ZrNi₂In₅ in I4/mmm by MACE-MPA-0 (machine-learned potential) → bulk modulus 88 GPa
silver metagermanate in Imm2 by SOGGA → density of states within about 0.2 eV of the Fermi energy 0.091 states/eV per atom